Simulation summary

LDA predicts that a selenium substitutional on phosphorus in Al₂BaP₂ (space group #194) (sublattice concentration 1/12) (remark: doubtful: it includes the strain energy of another functional's geometry) has a substitutional energy of -0.52 eV.
PBEsol gives a substitutional phosphorus impurity in a sheet of C (sublattice concentration 1/32) (remark: doubtful) a substitutional energy of 2.99 eV.
PET-OMAD-S+D3(BJ) (machine-learned potential) gives In2TeSe (space group R3m) a lowest zone-centre optic mode frequency (negative when imaginary) of 30.88 cm-1.
r2SCAN predicts that the MoTiN (110) surface (space group #109) (5.9 Å thin film) has a vacuum work function of 3.50 eV.
PBE predicts that the PtIrGeSi (010) surface (space group #26) (12.2 Å thin film) (remark: doubtful: it includes the strain energy of another functional's geometry) has a specific surface energy of 1.90 J/m².
PBE0@PBE gives ordered SnS₀.₅Se₀.₅ (space group #11) a theoretical E_gap of 1.50 eV.
WC predicts that AgLi₃ (space group #194) has a volume per atom of 16.4 Å^3/atom.
r2SCAN predicts that the Nb₂TaN₃ (010) surface (space group #38) (5.9 Å thin film) has a vacuum work function of 4.25 eV.
optB86b-vdW gives the chalcopyrite InCuTe₂ (110) surface (8.7 Å thin film) (remark: doubtful: it includes the strain energy of another functional's geometry) a specific surface energy of 0.45 J/m².
SevenNet-l3i5 (machine-learned potential) predicts that the CuBaTeF (100) surface (space group #129) (4.3 Å thin film) has a specific surface energy of 0.20 J/m².
PBE predicts that the ordered Ge₀.₂₅Si₀.₇₅ (112̄0) surface (space group #156) (d_slab = 5.8 Å, hydrogen termination) has an electron affinity of 2.78 eV.
PBE gives the PdHfSi (001) surface (space group #62) (7.6 Å thin film) a vacuum work function of 3.88 eV.